DFT results

PBE+D3(BJ) gives In₉Al₂GaTe₃Se₉ (P31m, trigonal) a crystallographic density Dx of 5.220 g/cm³, a mean nearest-neighbor separation of 2.655 Å, a unit-cell parameter a of 6.993 Å, a length of lattice vector c of 16.90 Å, a mean bond length at the Ga site for 4-fold coordination of 2.676 Å and a mean bond length at the Al site for 4-fold coordination of 2.655 Å.
DFT-HSE06 predicts that HfZrTi2O8 (Imm2) has a theoretical band gap of 3.9 eV.